Crystal; Case; Theory; Result
the second transition state in the aqueous cleavage of the Y-O bond of Y(OH)2(H2O)-OY(OH)2(H2O) (a cluster model of Y2O3) by F⁻; "3 further explicit waters, etchant at 1 mol/L, a path on which the metal first binds the new group; at this point: Y-O breaks"; ωB97M-V/SMD//B3LYP-D4; "Y(central)–O(leaving) Wiberg index 0.08; partial charge on the central Y from IAO population analysis 1.50 e; partial charge on the leaving oxygen from intrinsic atomic orbital analysis -0.91 e"
first transition state encountered when HF and H3O⁺ jointly cleave the Y-O bond of YCl2(H2O)-OY(OH)2(H2O) (a cluster representing Y2O3) in aqueous solution; "3 further explicit waters, etchant at 1 mol/L, its parts already together, a path on which the metal first binds the new group; at this point: Y-F forms"; ωB97M-V/SMD//B3LYP-D4; "Y(central)–O(leaving) Wiberg index 0.46; partial charge on the central Y from IAO population analysis 1.26 e; partial charge on the leaving oxygen from intrinsic atomic orbital analysis -0.81 e; forming-bond Y–F Wiberg index 0.09"
transition state in the aqueous cleavage of the Y-O bond of Y(OH)2(H2O)-OY(OH)2(H2O) (a cluster model of Y2O3) by OH⁻; "3 further explicit waters, etchant at 1 mol/L, hydrolysis; at this point: Y-O breaks"; ωB97M-V/SMD//B3LYP-D4; "Y(central)–O(leaving) Wiberg index 0.06; partial charge on the central Y from IAO population analysis 1.45 e; partial charge on the leaving oxygen from intrinsic atomic orbital analysis -0.90 e"
the first transition state in the aqueous cleavage of the Y-O bond of Y(OH)F(H2O)-OY(OH)2(H2O) (a cluster model of Y2O3) by H2O2 (keeping its O-O bond); "3 further explicit waters, etchant at 1 mol/L, a path on which the metal first binds the new group; at this point: Y-O forms and H transfer"; ωB97M-V/SMD//B3LYP-D4; "Y(central)–O(leaving) Wiberg index 0.47; partial charge on the central Y from IAO population analysis 1.54 e; partial charge on the leaving oxygen from intrinsic atomic orbital analysis -0.83 e; forming-bond Y–O Wiberg index 0.09"